DFT results

crystal  space group  case  method  remark  result  experiment
6-cation-layer brookite TiO₂(210) slab in vacuum  -  pristine surface, indexed using lattice parameters 9.2, 5.4 and 5.1 Å  one-shot HSE06 on r2SCAN+rVV10 orbitals and geometries  not checked against measurements  surface formation energy (mean of both faces) 0.8 J/m^2  -
vacuum-separated ZrO₂ (100) slab containing 8 cation planes and constructed from the tetragonal structure (space group P42/nmc)  -  indices based on a 3.6 × 3.6 × 5.2 Å unit cell, +1.5% in-plane biaxial strain, no adsorbates  HSE06 on r2SCAN+rVV10 geometries  not checked against measurements; it may have no barrier to the lower form; only metastable  surface formation energy (mean of both faces, relative to the equally strained crystal) 1.6 J/m^2; total energy referenced to the zero-strain bulk monoclinic phase (space group P21/c) 589.9 meV per cation; magnitude of the vacuum-level offset between the two faces 0.00 eV  -
Pca2_1 HfO₂ (111) slab in vacuum (2 cation layers)  -  polar direction c, 45 Å² surface cell with 1 F⁻ attached to the positive face and 1 O exchanged for F on the negative face  HSE06 on r2SCAN+rVV10 geometries  not checked against measurements  surface formation energy (mean of both faces, relative to the crystal and free HF and H2O at 0 K) 0.8 J/m^2; energy above the monoclinic bulk (space group P21/c), with HF and H₂O referenced to the free molecules at 0 K 601.3 meV per cation; parent-crystal ΔE vs. bulk monoclinic (P21/c) 72.4 meV per cation; ΔE per added surface charge pair vs. the bare slab (HF consumed, H₂O released, ΔE < 0 is favorable) -2.636 eV; E_vac(P+ face) − E_vac(P− face) 0.68 eV; change in ionization potential relative to the bare film (from the bulk VBM, averaged over both surfaces) 0.33 eV  -
unsupported slab model of β-Ga₂O₃(100) built from 6 cation layers of the C2/m crystal  -  indices based on a 12.2 × 3.0 × 5.8 Å unit cell, -2% in-plane biaxial strain, no adsorbates  one-shot HSE06 on r2SCAN+rVV10 orbitals and geometries  not checked against measurements  surface formation energy (mean of both faces, relative to the equally strained crystal) 0.5 J/m^2; energy relative to the bulk β (C2/m) phase without strain 98.9 meV per cation; energy of the equally strained crystal that it was cut from relative to the bulk β (C2/m) phase without strain 17.8 meV per cation  -
Pca2_1 Hf₀.₅Zr₀.₅O₂ (011) slab in vacuum (8 cation layers)  -  polar axis c, Hf and Zr in alternate planes, in-plane lattice relaxed, with areas as cut, with 1 × (OH⁻ added on the positive face and H⁺ added on the negative face) per 37 Å² cell  PBEsol on r2SCAN+rVV10 geometries  not checked against measurements  surface formation energy (mean of both faces, relative to the crystal and free H2O at 0 K) 1.0 J/m^2; formation energy relative to monoclinic P21/c bulk and gas-phase H₂O at 0 K 361.2 meV per cation; parent-crystal ΔE vs. bulk monoclinic (P21/c) 55.2 meV per cation  -
a free-standing (110) film of 5 cation layers cut from zinc blende (F-43m) GaN  -  indexed on a 4.5 × 4.5 × 4.5 Å cell, bare  r2SCAN on r2SCAN+rVV10 geometries  not checked against measurements  surface formation energy (mean of both faces) 2.0 J/m^2; total energy with respect to the bulk wurtzite structure (space group P63mc) 741.5 meV per cation; energy of the crystal that it was cut from relative to the bulk wurtzite (P63mc) phase 13.8 meV per cation; magnitude of the vacuum-level offset between the two faces 0.00 eV  -
cubic Al (aluminum)  Fm3̄m, cubic  (243)-oriented surface, miscut from (111), without reconstruction  PBEsol  not checked against measurements  surface formation energy 1.1 J/m^2  Al (Fm-3m): mean surface energy = 1.1 J/m² (300 K, approximate)
orthorhombic TiSi (titanium monosilicide)  Pnma, orthorhombic  (201)-oriented surface, outer planes as cut: Ti/Ti/TiSi/Si at depths of 0.0/0.1/0.7/1.3 Å, axes: 6.5 × 3.6 × 5.0 Å  r2SCAN+rVV10//rev-vdW-DF2  not checked against measurements  surface formation energy (at mid-range chemical potentials) 2.9 J/m^2  -
VSi2  P6222  (10-11) surface, outer planes as cut: Si/VSi/V/VSi at depths of 0.0/0.5/1.1/1.7 Å  rev-vdW-DF2  not checked against measurements  surface formation energy (at mid-range chemical potentials) 2.4 J/m^2; surface formation energy (Si-poor limit) 2.4 J/m^2; surface formation energy (Si-rich limit) 2.5 J/m^2  -
free-standing (110) film of 8 cation layers cut from zinc blende (F-43m) AlN  -  pristine surface, indexed using lattice parameters 4.4, 4.4 and 4.4 Å  HSE06 on r2SCAN+rVV10 geometries  not checked against measurements  surface formation energy (mean of both faces) 2.5 J/m^2; total energy with respect to the bulk wurtzite structure (space group P63mc) 566.8 meV per cation; energy of the crystal that it was cut from relative to the bulk wurtzite (P63mc) phase 51.5 meV per cation; magnitude of the vacuum-level offset between the two faces 0.00 eV  -
Mo5Si3  I4/mcm  (100) surface, outer planes as cut: Mo2/Mo2Si2/Mo2/Si2 at depths of 0.0/0.7/1.5/2.4 Å, axes: 9.7 × 9.7 × 4.9 Å  r2SCAN+rVV10//rev-vdW-DF2  not checked against measurements  surface formation energy (at mid-range chemical potentials) 3.3 J/m^2  -
CoSi₂ (cobalt disilicide)  -  (153)-oriented surface, fluorite-type, no reconstruction, stoichiometric stepped surface with (111) terraces ending in a full Si-Co-Si layer, edge termination ranked second in stability by PBEsol at the midpoint of the chemical potential range, minimum coordination number 5 (on Si)  PBEsol  not checked against measurements  surface formation energy 2.3 J/m^2  -
CuAl  C2/m  (110) surface, outer planes as cut: Cu/Al/Cu/Cu at depths of 0.0/0.4/0.6/1.0 Å, axes: 12.1 × 4.1 × 6.9 Å  RPBE//rev-vdW-DF2  not checked against measurements  surface formation energy (at mid-range chemical potentials) 1.3 J/m^2  -
orthorhombic IrSi (iridium monosilicide)  Pnma, orthorhombic  (111)-oriented surface, outer planes as cut: Si/Ir/Ir/Si at depths of 0.0/0.8/1.1/1.9 Å, axes: 5.6 × 3.3 × 6.3 Å  RPBE//rev-vdW-DF2  not checked against measurements; the surface reconstructs far from this termination  surface formation energy 1.9 J/m^2  -
2-cation-layer α-Al₂O₃(112̄0) slab (corundum, R3̄c) in vacuum  -  pristine surface, indexed using lattice parameters 4.8, 4.8 and 13.0 Å  r2SCAN+rVV10  not checked against measurements; it may have no barrier to the lower form; only metastable  surface formation energy (mean of both faces) 2.4 J/m^2; energy relative to the bulk α (corundum, R-3c) phase 1333.9 meV per cation; relative energy (vs. this slab's lowest-energy structure found) 273 meV per cation; magnitude of the vacuum-level offset between the two faces 0.00 eV  -
cubic Nb (niobium)  Im3̄m, cubic  (110)-oriented surface, unreconstructed surface  r2SCAN+rVV10 on rescaled PBEsol geometries  not checked against measurements  surface formation energy 2.5 J/m^2  Nb (Im-3m): mean surface energy = 2.1 J/m² (high temperature, printed temperature unit doubtful)
hexagonal WAl₅  P6₃22, hexagonal  (101̄0)-oriented surface, outer planes as cut: Al4/Al3W/Al3W/Al4 at depths of 0.0/1.4/2.8/4.2 Å  RPBE//rev-vdW-DF2  not checked against measurements  surface formation energy (at mid-range chemical potentials) 1.3 J/m^2  -